compound	space group	system	functional	remark	result
BaSiO2S	P4/mmm	at 10 GPa	CHGNet 0.3.0 (machine-learned potential)	-	V/N 13.7 Å3/atom
cubic Li2PtGa	F-43m	-	PBE	without LO-TO splitting	highest Γ-point phonon frequency 414 1/cm